At the r2SCAN+rVV10 level, CsCdTlCl₆ (cesium cadmium thallium chloride) (space group No. 149) (+1.5% biaxial strain in the (0001) plane, other dimensions held) shows a strain energy of 2.245 meV atom⁻¹ and a half-trace of the in-plane stress tensor (compression negative) of 0.688 GPa.